Nb4Co3Ni3Cu2 (Pm), -0.8% biaxial strain in the (001) plane | PET-MAD-S 1.6 (machine-learned potential) | energy relative to the unstrained cell: 1.850 meV/atom | mean in-plane stress, positive in tension: -2.852 GPa